DFT results

Calculations on Mg3CdAsSe2I (P1) with LDA (remark: doubtful: it includes the strain energy of another functional's geometry) yield a mixing energy relative to Cd₄AsSe₂I and Mg₄AsSe₂I in the I4̄ structure of -1.623 meV per atom.